Crystal & Symmetry & System & Method & Remark & Result \\
\hline
cubic TaIr$_3$ & Pm-3m, cubic & (100) face, L1_2 structure, 15.6 Å slab relaxed in a 1×1 surface cell, cleaved between planes 1.95 Å apart, Ir+Ta terminated on one side and Ir on the other, Ir-terminated side, Ir atom 1.86 Å below the topmost atom & r²SCAN & - & atomic displacement along the outward surface normal from the bulk-truncated position -0.03 Å; in-plane displacement from the bulk position 0.00 Å; q$_{Bader}$ -0.43 e; nearest-neighbour Ir-Ir distance 2.693 Å \\
cubic aluminium antimonide & F-43m, cubic & (111) face, Al termination, Al site 1.02 Å deeper than the outermost atom, 21.4 Å slab with Sb-terminated back face, cleaved at a 2.67 Å interplanar gap, geometry optimized with 1×1 periodicity & r²SCAN & the clean faces are a reconstruction, which may need heat to form; may depend on the slab's thickness & atomic displacement along the outward surface normal from the bulk-truncated position -1.80 Å; in-plane displacement from the bulk position 0.01 Å; q$_{Bader}$ 1.26 e; minimum Al-Sb distance 2.719 Å; atomic moment μ$_{at}$ 0.06 μB \\